| compound | case | method | remark | result |
|---|---|---|---|---|
| the reaction CH2CCH2* → CH2CCH* + H* on Mo(111) | - | RPBE//rev-vdW-DF2 | - | activation energy from the adsorbed reactant 0.51 eV; E$_a$,app (from the gas-phase reactant) -1.19 eV |
| BOC(CH$_3$)(CHC(CH$_3$)(O))(a) fragmentation to acac(a) + B(a) on (10$\bar{1}$1)-oriented ruthenium | acac: acetylacetonate | r2SCAN+rVV10//rev-vdW-DF2 | the same calculation in rev-vdW-DF2 missed its lab check; the barrier may be too low, as DFT didn't follow the whole path | activation energy from the adsorbed reactant 0.97 eV |